First-principles data

CCSD(T)//ωB97X-D3(BJ) gives the gas-phase ion-pair formation e⁻ + Al(allyl)3 → Al(allyl)2⁺ + allyl⁻ + e⁻ (remark: not checked against measurements) a 0 K thermochemical limit for the reaction of 8.17 eV.
PBE0-D3(BJ)//ωB97X-D3(BJ) predicts that the gas-phase ion-pair formation e⁻ + AlCl2(hmds) → AlCl(hmds)⁺ (rearranged) + Cl⁻ + e⁻ (hmds: bis(trimethylsilyl)amido) (remark: not checked against measurements) has a 0 K thermochemical limit for the reaction of 7.44 eV.
B2GP-PLYP-D3(BJ)//ωB97X-D3(BJ) predicts that the gas-phase dissociative ionization e⁻ + P(NEtMe)2(OH) → P(NEtMe)(OH)⁺ + NEtMe + 2 e⁻ (remark: not checked against measurements) has a 0 K thermochemical limit for the reaction of 8.80 eV.
B2GP-PLYP-D3(BJ)//ωB97X-D3(BJ) gives the gas-phase dissociative electron attachment e⁻ + Fe(CO)(NO)2 → Fe(NO)2⁻ + CO (remark: not checked against measurements) a 0 K thermochemical limit for the reaction of -0.97 eV.
CCSD(T)//ωB97X-D3(BJ) predicts that the gas-phase dissociative ionization e⁻ + Sc(SiMe3)Cl2 → Sc(SiMe3)Cl + Cl⁺ + 2 e⁻ (remark: not checked against measurements) has a 0 K thermochemical limit for the reaction of 18.26 eV.
ωB97M-V//ωB97X-D3(BJ) predicts that the gas-phase ion-pair formation e⁻ + Ti(NHtBu)(OMe)3 → Ti(NHtBu)(OMe)2⁺ + OCH3⁻ + e⁻ (remark: not checked against measurements) has a 0 K thermochemical limit for the reaction of 8.80 eV.
r2SCAN-D4//ωB97X-D3(BJ) predicts that the gas-phase dissociative ionization e⁻ + LaH(NEtMe)2 → La(NEtMe)2⁺ (rearranged) + H + 2 e⁻ (remark: not checked against measurements) has a 0 K thermochemical limit for the reaction of 7.30 eV.
B2GP-PLYP-D3(BJ)//ωB97X-D3(BJ) gives the gas-phase dissociative ionization e⁻ + ScCp2Br → ScCp2⁺ + Br + 2 e⁻ (remark: not checked against measurements) a 0 K thermochemical limit for the reaction of 9.60 eV.
ωB97M-V//ωB97X-D3(BJ) gives the gas-phase dissociative ionization e⁻ + TePhCl → TePh⁺ + Cl + 2 e⁻ (remark: not checked against measurements) a 0 K thermochemical limit for the reaction of 10.53 eV.
r2SCAN-D4//ωB97X-D3(BJ) predicts that the gas-phase dissociative ionization e⁻ + MgCp2(OH2) → MgCp2⁺ + H2O + 2 e⁻ (remark: not checked against measurements) has a 0 K thermochemical limit for the reaction of 7.93 eV.
B2GP-PLYP-D3(BJ)//ωB97X-D3(BJ) gives the gas-phase dissociative ionization e⁻ + BCpMe2 → BCpMe⁺ + CH3 + 2 e⁻ (remark: not checked against measurements) a 0 K thermochemical limit for the reaction of 8.57 eV.
CCSD(T)//ωB97X-D3(BJ) predicts that the gas-phase dissociative ionization e⁻ + MoCl(NCMe)2 → Mo(NCMe)2⁺ (rearranged) + Cl + 2 e⁻ (NCMe: acetonitrile) (remark: not checked against measurements; a large triples correction) has a 0 K thermochemical limit for the reaction of 9.98 eV.